Computed values

compound  case  method  remark  result
the reaction CCHCHCHCO* → CCHCHCHC* + O* on Ir(100)  -  harmonic transition-state theory on rev-vdW-DF2  this method missed its lab check on barriers  log10 of the forward rate constant in s⁻¹ at 200 °C 5.7; log10 of the forward rate constant in s⁻¹ at 300 °C 6.9; log10 of the forward rate constant in s⁻¹ at 400 °C 7.8; lg(k_rev/s⁻¹) at 300 °C, site-normalised, unit coverages 6.8
the reaction cyclo[CH(SiCl3)CHCHCHCH]* → (Cp)* + SiCl3* on Si/Ti-terminated Ti5Si3(0001)  -  harmonic transition-state theory on optB88-vdW//rev-vdW-DF2  the same calculation in rev-vdW-DF2 missed its lab check on barriers; the program warned about an electronic state; only an estimate, as no saddle converged; further bonds break past the saddle  log10 of the forward rate constant in s⁻¹ at 200 °C 10.6; log10 of the forward rate constant in s⁻¹ at 300 °C 11.2; log10 of the forward rate constant in s⁻¹ at 400 °C 11.6; lg(k_rev/s⁻¹) at 300 °C, site-normalised, unit coverages -10.5; log10 of the reaction probability per gas-surface collision at 300 °C 0.0
SiH3N(C(CH3)(NCH(CH3)2))(CH(CH3)2)* dissociation on Si-terminated NiSi2(111) (forming SiH2N(C(CH3)(NCH(CH3)2))(CH(CH3)2)* + H*)  -  harmonic transition-state theory on optB88-vdW//rev-vdW-DF2  the same calculation in rev-vdW-DF2 missed its lab check on barriers; a lower, chelated state may have been missed  log10 of the forward rate constant in s⁻¹ at 200 °C 2.2; log10 of the forward rate constant in s⁻¹ at 300 °C 3.6; log10 of the forward rate constant in s⁻¹ at 400 °C 4.6
reaction Hf(CH3)2Cp2* + H* → Hf(CH3)2(Cp)* + CpH* on Si-terminated HfSi(210) (axes b < c < a)  -  harmonic transition-state theory on RPBE//rev-vdW-DF2  only an estimate, as no saddle converged  log₁₀(k_1/s⁻¹), forward step, per site with θ = 1 for each adsorbed reactant, T = 200 °C -5.2; log₁₀(k_1/s⁻¹), forward step, per site with θ = 1 for each adsorbed reactant, T = 300 °C -2.1; log₁₀(k_1/s⁻¹), forward step, per site with θ = 1 for each adsorbed reactant, T = 400 °C 0.1; lg(k_rev/s⁻¹) at 300 °C, site-normalised, unit coverages 2.1
SiI3CH3* → CH3* + SiI3* on the Si-terminated (10-11) surface of hexagonal MoSi2  -  harmonic transition-state theory on RPBE//rev-vdW-DF2  the reactant is unbound in this method, so this means little  log10 of the forward rate constant in s⁻¹ at 200 °C -3.7; log10 of the forward rate constant in s⁻¹ at 300 °C -0.8; log10 of the forward rate constant in s⁻¹ at 400 °C 1.3
reaction Rh(CH2CHCHCH2)(Cp)* → Rh(CH2CHCCH2)(Cp)* + H* on Rh(111) precovered with 5.7 NH per nm²  slab cell with a surface area of 1.57 nm²  harmonic transition-state theory on r2SCAN+rVV10//rev-vdW-DF2  the same calculation in rev-vdW-DF2 missed its lab check on clean surfaces' barriers; an adsorbate's ring lies on the surface, and has nearly left its metal; an adsorbed state may be short-lived; the slab's lower magnetic state isn't used; may be too fast, as any rise to the separated fragments isn't counted  log10 of the forward rate constant in s⁻¹ at 200 °C 1.2; log10 of the forward rate constant in s⁻¹ at 300 °C 3.2; log10 of the forward rate constant in s⁻¹ at 400 °C 4.7
CH2C(CH2)N* → CH2C(CH)N* + H* step on the (001) face of Al/Cu-terminated η2-CuAl, indexed with b < c < a  -  harmonic transition-state theory on r2SCAN+rVV10//rev-vdW-DF2  the same calculation in rev-vdW-DF2 missed its lab check on barriers  log10 of the forward rate constant in s⁻¹ at 200 °C -8.5; log10 of the forward rate constant in s⁻¹ at 300 °C -4.7; log10 of the forward rate constant in s⁻¹ at 400 °C -2.0
elementary reaction cyclo[CH(SiI)CHCHCHCH]_ads → cyclo[CH(Si)CHCHCHCH]_ads + I_ads over Si-terminated ZrSi2(021) (axis setting c < a < b)  -  harmonic transition-state theory on optB88-vdW//rev-vdW-DF2  the same calculation in rev-vdW-DF2 missed its lab check on barriers  log10 of the forward rate constant in s⁻¹ at 200 °C 12.1; log10 of the forward rate constant in s⁻¹ at 300 °C 12.5; log10 of the forward rate constant in s⁻¹ at 400 °C 12.8; lg(k_rev/s⁻¹) at 300 °C, site-normalised, unit coverages 3.2
reaction Ru(PhEt)(chd)* → Ru(chd)* + PhEt* on Ru(10-15) precovered with 5.9 NH per nm²  1.69 nm² cell, PhEt: ethylbenzene, chd: 1,3-cyclohexadiene  harmonic transition-state theory on rev-vdW-DF2  this method missed its lab check on clean surfaces' barriers; a bond is so stretched that an adsorbate may be little more than its pieces; the layer rearranges into a higher form than its reference, and a lower one may exist; an adsorbate's ring lies on the surface, and has nearly left its metal; it may split as it lands; the search may have missed a lower arrangement of the layer; may be too fast, as any rise to the separated fragments isn't counted  log10 of the forward rate constant in s⁻¹ at 200 °C 8.3; log10 of the forward rate constant in s⁻¹ at 300 °C 9.1; log10 of the forward rate constant in s⁻¹ at 400 °C 9.7
Si3H8* dissociating into SiH3SiH2SiH2* and H* on Ru/Si-terminated RuSi (CsCl type) (110) precovered with 2.1 trimethylenemethane per square nanometre  0.97 nm² cell, tmm: trimethylenemethane  harmonic transition-state theory on RPBE//rev-vdW-DF2  an adsorbate has partly split; it may split as it lands  log10 of the forward rate constant in s⁻¹ at 200 °C -1.1; log10 of the forward rate constant in s⁻¹ at 300 °C 1.3; log10 of the forward rate constant in s⁻¹ at 400 °C 3.0
reaction Ti(N(CH3)2)3(Cp)* → Ti(N(CH3)2)3* + (Cp)* on Si-terminated C54-TiSi2(111) precovered with 4.4 I per nm²  slab cell with a surface area of 1.82 nm²  harmonic transition-state theory on RPBE//rev-vdW-DF2  the layer rearranges into a higher form than its reference, and a lower one may exist; only an estimate, as no saddle converged; may be too fast, as any rise to the separated fragments isn't counted; the reactant is unbound in this method, so this means little  log10 of the forward rate constant in s⁻¹ at 200 °C -19.0; log10 of the forward rate constant in s⁻¹ at 300 °C -13.8; log10 of the forward rate constant in s⁻¹ at 400 °C -10.1
reaction Cu(P(CH3)3)(Cp)* → Cu(P(CH3)3)* + (Cp)* on Al-terminated θ-CuAl2(001) precovered with 6.6 CH3 per nm²  slab cell with a surface area of 1.83 nm²  harmonic transition-state theory on RPBE//rev-vdW-DF2  the surface itself rearranges; the saddle has no imaginary mode on a rigid slab; the layer rearranges into a higher form than its reference, and a lower one may exist; may be too fast, as any rise to the separated fragments isn't counted; the reactant is unbound in this method, so this means little  log10 of the forward rate constant in s⁻¹ at 200 °C -14.4; log10 of the forward rate constant in s⁻¹ at 300 °C -10.1; log10 of the forward rate constant in s⁻¹ at 400 °C -7.1